pristine W(110), WF6 adsorbed on a full inhibitor layer of acetic acid (bound by AcOH → C2H3O2* + ½ H2; 7.4 per nm²), less one molecule per cell,, 1.48 nm² supercell / rev-vdW-DF2//r2SCAN+rVV10 (remark: not checked against measurements; the adsorbed precursor is ionized, so this holds only at about one per cell) / non-dissociative adsorption energy (negative if bound): -0.99 eV
a-SiO2 with a surface OH coverage of 4.1 per nm², HfCl4 adsorbed on a full inhibitor layer of phenylphosphonic acid (bound by PhPO3H2 + OH* → PC6H6O3* + H2O; 3.4 per nm²), less one molecule per cell,, 1.45 nm² supercell / optB88-vdW//r2SCAN+rVV10 (remark: not checked against measurements; one patch of a glass that a learned potential made; the slab has a lower form) / non-dissociative adsorption energy (negative if bound): -1.96 eV
bare TiN(100) slab, MoCl5 adsorbed on a full inhibitor layer of phenol (bound by phenol → C6H5O* + ½ H2; 5.6 per nm²), 1.78 nm² supercell / r2SCAN+rVV10 (remark: not checked against measurements; its electronic state is in doubt; the adsorbed precursor is ionized, so this holds only at about one per cell) / non-dissociative adsorption energy (negative if bound): -1.31 eV
a-Al2O3 with a surface OH coverage of 7.2 per nm², MoO2Cl2 adsorbed on a full inhibitor layer of octylphosphonic acid (bound by OctPO3H2 → OctPO3H2*; 4.5 per nm²), 1.11 nm² supercell / ωB97M-V//r2SCAN+rVV10 (remark: not checked against measurements; one patch of a glass that a learned potential made; the reference layer relaxed to a lower form; the slab has a lower form) / non-dissociative adsorption energy (negative if bound): -0.45 eV
a-Ta2O5 with a surface OH coverage of 4.7 per nm², MoCl5 adsorbed on a full inhibitor layer of trimethoxy(propyl)silane (bound by Si(nPr)(OMe)3 + H* → SiC5H13O2* + CH4O; 1.6 per nm²), less one molecule per cell,, 1.27 nm² supercell / optB88-vdW//r2SCAN+rVV10 (remark: not checked against measurements; one patch of a glass that a learned potential made; the slab has a lower form) / non-dissociative adsorption energy (negative if bound): -1.43 eV
pristine Ru(10-10), tetrakis(dimethylamido)hafnium adsorbed on a full inhibitor layer of (dimethylamino)trimethylsilane (bound by SiMe3(NMe2) → SiC5H14N* + ½ H2; 2.2 per nm²), 0.92 nm² supercell / optB88-vdW//r2SCAN+rVV10 (remark: not checked against measurements; crowded by its periodic images; its electronic state is in doubt; r2SCAN+rVV10's magnetism here may be an artefact; the inhibitors move aside, over an unknown barrier) / non-dissociative adsorption energy (negative if bound): -1.40 eV
amorphous HfO2 with 6.7 OH per nm², carrying the product of O-H* + MoO2Br2 → O-MoO2Br* + HBr, H2 adsorbed, 1.19 nm² supercell / HSE06-D3(BJ)//r2SCAN+rVV10 (remark: not checked against measurements; one patch of a glass that a learned potential made) / non-dissociative adsorption energy (negative if bound): -0.15 eV
pristine Mo(110), bis(cyclopentadienyl)cobalt adsorbed, 1.12 nm² supercell / r2SCAN+rVV10 (remark: crowded by its periodic images; the adsorbed molecule has a nearly broken bond) / non-dissociative adsorption energy (negative if bound): -4.42 eV
amorphous WO3 with an OH density of 4.1 nm⁻², as a model of native W oxide, H2 adsorbed on a full inhibitor layer of ethanol (bound by EtOH + OH* → C2H5O* + H2O; 3.4 per nm²), 1.46 nm² supercell / ωB97M-V//r2SCAN+rVV10 (remark: r2SCAN+rVV10 missed its lab check on layers' densities and losses; one patch of a glass that a learned potential made) / non-dissociative adsorption energy (negative if bound): -0.12 eV
bare Cu(111), tetrakis(dimethylamido)hafnium adsorbed on a full inhibitor layer of isopropanol (bound by iPrOH → C3H7O* + ½ H2; 3.4 per nm²), 1.48 nm² cell / r2SCAN+rVV10 (remark: not checked against measurements) / non-dissociative adsorption energy (negative if bound): -0.65 eV
hydroxyl-covered hexagonal La2O3(0001) (OH coverage 10.0 nm⁻²), bis(ethylcyclopentadienyl)ruthenium adsorbed on a full inhibitor layer of aniline (bound by aniline + OH* → C6H6N* + H2O; 3.3 per nm²), less one molecule per cell,, 1.20 nm² supercell / optB88-vdW//r2SCAN+rVV10 (remark: not checked against measurements; the slab has a lower form; the surface has many forms, and lower ones may exist) / non-dissociative adsorption energy (negative if bound): -1.15 eV
Cu2O(100) with a bridging OH density of 5.6 nm⁻², as a model of the native oxide on Cu, HfCl4 adsorbed on a full inhibitor layer of bis(dimethylamino)dimethylsilane (bound by SiMe2(NMe2)2 + H* → SiC4H12N* + C2H7N; 1.4 per nm²), less one molecule per cell,, 1.43 nm² supercell / optB88-vdW//r2SCAN+rVV10 (remark: not checked against measurements) / non-dissociative adsorption energy (negative if bound): -1.66 eV